optB88-vdW run on Al₂Sn₄O₁₁ in #2 (remark: doubtful: it includes the strain energy of another functional's geometry) finished: E_form = -2.15 eV/atom
MS1 run on Sc₂Ni₂Si in #71 finished: E_form = -0.67 eV/atom
PET-OMAD-S (machine-learned potential) run on SrAl₄ in #139 finished: E_form = -0.21 eV/atom
SG4 run on Cu₂InBSe₄ in #82 finished: E_form = -0.22 eV/atom
r2SCAN meta-GGA run on RbNaZnO₂ in #12 finished: E_form = -1.44 eV/atom
PBEsol+D3 run on CaB₂C₂ in #140 finished: E_form = -0.37 eV/atom
r2SCAN meta-GGA run on CdHgZn₄S₄Se₂ in #8 finished: E_form = -0.79 eV/atom
r2SCAN+D3(BJ) run on Sr2Ca2I3Br5 in Cm finished: E_form = -2.39 eV/atom
optB86b-vdW run on PdAuNiSn₂ in #156 finished: E_form = -0.26 eV/atom
MACE-MPA-0 (machine-learned potential) run on Na₂BaO₂ in #164 finished: E_form = -1.82 eV/atom
HSE06 hybrid DFT run on BeCd₃S₄ in #215 (remark: doubtful: it includes the strain energy of another functional's geometry) finished: E_form = -0.80 eV/atom
DFT (PBEsol) run on Ca₂ZnO₃ in #36 finished: E_form = -2.43 eV/atom
r2SCAN meta-GGA run on ordered In₀.₂₅Al₀.₅Ga₀.₂₅P₀.₂₅Sb₀.₇₅ in #8 finished: E_form = -0.28 eV/atom
RPA@r2SCAN run on KAlO₂ in #194 finished: E_form = -2.69 eV/atom [experiment: KAlO2 (Pbca): formation enthalpy -1141 kJ/mol, or -2.956 eV/atom (298 K)]
r2SCAN meta-GGA run on Ag₂CdGeSe₂Te₂ in #5 finished: E_form = -0.28 eV/atom
vdW-DF3-opt1 run on GeSi₄C in #44 finished: E_form = 0.29 eV/atom
HSE06 hybrid DFT run on Rh5Al in P4/mmm finished: E_form = -0.37 eV/atom
DFT (PBEsol) run on Al₂CN₂O₂ in #194 finished: E_form = -1.59 eV/atom
TM run on GaB₂N₂P in #119 finished: E_form = -0.31 eV/atom
r2SCAN+rVV10 run on Pt₃HgO₆ in #65 (remark: doubtful: it includes the strain energy of another functional's geometry) finished: E_form = -0.67 eV/atom
r2SCAN meta-GGA run on AgHg₂BSe₄ in #82 finished: E_form = -0.18 eV/atom
PET-OMAD-S (machine-learned potential) run on MoRhCu₄ in #216 finished: E_form = 0.09 eV/atom
r2SCAN meta-GGA run on La2Ge2S in R-3m finished: E_form = -1.42 eV/atom
PET-OMAD-S (machine-learned potential) run on V₃B₄ in #71 finished: E_form = -0.88 eV/atom [experiment: formation enthalpy -486.6 kJ/mol, or -0.72047 eV/atom (298 K)]